Computed values

| crystal | space group | case | method | remark | principal ¹⁷O hyperfine value (smallest in size) [MHz] | principal ¹⁷O hyperfine value (middle in size) [MHz] | principal ¹⁷O hyperfine value (largest in size) [MHz] | core-polarization part of the isotropic ¹⁷O hyperfine coupling [MHz] |
|---|---|---|---|---|---|---|---|---|
| monoclinic ZrO$_2$ | - | lanthanum-nitrogen pair (La$_{\mathrm{Zr}}$–N$_{\mathrm{O}}$), charge +1, spin 1/2, on the O site with 3 Zr at a mean 2.09 Å, about C1 symmetry, nucleus: O with 3 Zr at 2.08 to 2.12 Å, 2.7 Å from the atom with the most spin | HSE06 | - | -5.36 | -5.42 | -19.7 | 3.74 |
| α-Al2O3 | R-3c | Os on Al's site, charge 0, spin 1/2, about C3 symmetry, nucleus: O with 4 Al at 1.84 to 1.98 Å, 3.85 Å from the atom with the most spin, mean of 3 alike | HSE06 | - | -1.05 | -1.07 | -2.27 | 0.15 |
| rutile TiO$_2$ | No. 136 | manganese-for-titanium substitution, charge +1, spin 2, about C1 symmetry, nucleus: O with 1 Mn at 1.96 Å and 2 Ti at 2.19 Å, 1.96 Å from the atom with the most spin | HSE06 | a lower, rearranged state exists | 18.6 | 20.9 | -76.8 | 27.1 |
| polar orthorhombic HfO$_2$ | No. 29 | magnesium-silicon pair (Mg$_{\mathrm{Hf}}$–Si$_{\mathrm{Hf}}$), charge -1, spin 1/2, about C1 symmetry, nucleus: O with 1 Si at 1.89 Å and 2 Hf at 2.09 to 2.21 Å, 2.19 Å from the atom with the most spin | HSE06 | this charge is never the stable one; the electron may be partly the host's own | -14.5 | -15.2 | -138 | 34.9 |
| zinc oxide (ZnO) | - | technetium-for-zinc substitution, charge +3, spin 1, about C3v symmetry, nucleus: O with 1 Tc at 1.83 Å and 3 Zn at 2.13 to 2.24 Å, 1.83 Å from the atom with the most spin, mean of 3 alike | HSE06 | - | 3.99 | 7.61 | -20.7 | 4.55 |
| ordered Hf$_{0.5}$Zr$_{0.5}$O$_2$ | No. 7 | silicon-oxygen pair (Si$_{\mathrm{Hf}}$–O$_{\mathrm{i}}$), polar orthorhombic phase, Hf and Zr in alternate (001) planes, charge +1, spin 1/2, about C1 symmetry, nucleus: O with 1 O at 1.31 Å, 1 Hf at 2.28 Å and 1 Zr at 2.31 Å, 1.31 Å from the atom with the most spin | HSE06 | this charge is never the stable one | 29.0 | 33.1 | -142 | 45.6 |
| argutite (GeO$_2$) | - | molybdenum-for-germanium substitution, charge 0, spin 1, about D2h symmetry, nucleus: O with 2 Ge at 1.86 to 1.88 Å and 1 Mo at 1.99 Å, 1.99 Å from the atom with the most spin, mean of 4 alike | HSE06 | - | 2.56 | -2.92 | 5.42 | 1.82 |
| α-quartz SiO$_2$ | No. 154 | gallium-copper pair (Ga$_{\mathrm{Si}}$–Cu$_{\mathrm{i}}$), charge -1, spin 1/2, about C1 symmetry, nucleus: O with 2 Si at 1.60 to 1.64 Å, 3.24 Å from the atom with the most spin | HSE06 | this charge is never the stable one | -21.1 | -21.3 | -36.5 | 3.56 |
| cubic Y$_2$O$_3$ | No. 206 | fluorine-nitrogen pair (F$_{\mathrm{O}}$–N$_{\mathrm{O}}$), charge -1, spin 1/2, about C1 symmetry, nucleus: O with 4 Y at 2.21 to 2.30 Å, 4.56 Å from the atom with the most spin | HSE06 | this charge is never the stable one | -12.1 | -12.4 | -22.8 | 2.22 |
| hafnon (HfSiO$_4$) | - | iron-for-hafnium substitution, charge 0, spin 3, about C1 symmetry, nucleus: O with 1 Si at 1.67 Å and 1 Hf at 2.14 Å, 2.8 Å from the atom with the most spin | HSE06 | the ground state is unsure | 10.5 | 10.8 | -46.4 | 15.8 |
| magnesium oxide (MgO) | - | gallium-scandium pair (Ga$_{\mathrm{Mg}}$–Sc$_{\mathrm{Mg}}$), charge -1, spin 1/2, about C2v symmetry, nucleus: O with 5 Mg at 2.04 to 2.15 Å and 1 Ga at 2.19 Å, 4.54 Å from the atom with the most spin, mean of 2 alike | HSE06 | - | 9.88 | 10.0 | 13.0 | -0.68 |
| c-In$_2$O$_3$ | - | nitrogen-vacancy pair (N$_{\mathrm{O}}$–V$_{\mathrm{In}}$), charge +1, spin 1/2, on the In site with 6 O at a mean 2.19 Å, about C1 symmetry, nucleus: O with 1 N at 1.36 Å and 2 In at 2.30 to 2.33 Å, 1.36 Å from the atom with the most spin, mean of 2 alike | HSE06 | this charge is never the stable one | 6.28 | 9.20 | -57.1 | 15.7 |
| β-Ga$_2$O$_3$ | No. 12 | iron-sulfur pair (Fe$_{\mathrm{Ga}}$–S$_{\mathrm{O}}$), charge +2, spin 5/2, on the O site with 3 Ga at a mean 1.91 Å and the Ga site with 6 O at a mean 2.00 Å, about C1 symmetry, nucleus: O with 2 Ga at 1.85 to 1.87 Å and 1 Fe at 1.94 Å, 1.94 Å from the atom with the most spin | HSE06 | - | -11.5 | -15.4 | -17.7 | 3.05 |
| antiferrodistortive TiSrO$_3$ | - | ruthenium-for-titanium substitution, charge +1, spin 3/2, about C1 symmetry, nucleus: O with 1 Ru at 1.91 Å, 1 Ti at 2.07 Å and 2 Sr at 2.66 to 2.74 Å, 1.91 Å from the atom with the most spin | HSE06 | some of the distortion may be the host's own | 6.45 | -8.97 | -9.33 | 7.33 |